Computed values

Formula & Symmetry & System & Functional & Remark & Result \\
\hline
Cu2MnS4Si (100) & I-42m & 13.2-Å-thick slab & HSE06 hybrid DFT & - & computed E_gap 0.86 eV \\
Ta4AuSiC2 & P-6m2 & neutral C vacancy, 32-atom cell & r2SCAN meta-GGA & - & average outward relaxation of the first-neighbor shell around the defect -0.022 Å; greatest distance moved by any host atom 0.076 Å \\
MgN4Zr3 (100) & I4/mmm & 11.3-Å-thick slab & r2SCAN meta-GGA & - & computed E_gap 0.00 eV \\
AuBr3Cs4 & Cmmm & neutral Au vacancy, supercell size: 32 atoms, reference: pure elements & DFT (PBEsol) & - & defect formation energy 0.44 eV \\
Al3Si2Y2 (100) & C2/m & 19.8-Å-thick slab & r2SCAN meta-GGA & - & computed E_gap 0.00 eV \\
MgHgS2 & Pmc21 & (010) surface, 7.0 Å film & HSE06 hybrid DFT & - & average nearest-neighbor distance 2.434 Å; geometric slab thickness excluding atomic radii 4.986 Å; separation of the closest pair of atoms 2.405 Å \\
AlCuPt2 & P4/mmm & Sn dopant on a Cu site, sublattice concentration 1/8 & r2SCAN meta-GGA & - & density of states within about 0.4 eV of the Fermi energy 0.223 states/eV per atom \\
CaCd2Cs2S4 & C2/m & - & HSE06 hybrid DFT & - & computed E_gap 2.99 eV \\
Se4TeZr & P2/m & 2D sheet, 2 ML & r2SCAN meta-GGA & - & electron affinity 4.67 eV \\
AsIn7Sb6 & I-4m2 & - & r2SCAN meta-GGA & - & computed energy gap between occupied and unoccupied states 0.000 eV \\
PoZr (10-10) & P63/mmc & 6.5-Å-thick slab & BLYP & doubtful & density of states within about 0.2 eV of the Fermi energy 0.498 states/eV per atom \\
SrCa2V2O8 & C2/m & - & vdW-DF3-opt2 & doubtful: it includes the strain energy of another functional's geometry & mixing energy relative to Ca3V2O8 and Sr3V2O8 in the C2/m structure -0.233 meV per atom \\